Calculated properties

r2SCAN+U predicts that CoNiO6Pr2 (R-3, #148) has a site moments without 4f moments (Ni) of 1.53 μB and a site moments without 4f moments (Co) of 1.43 μB.
r2SCAN+U predicts that Fe5O12Sm3 garnet has a site moments without 4f moments (O) of 0.07 μB.
DFT-r2SCAN gives NdNpO4 (R-3m) a site moments without 4f moments (Np) of 1.82 μB.
r2SCAN+U gives CoEr2O14S2Te2 (P-1, #2) a site moments without 4f moments (Co) of 2.61 μB.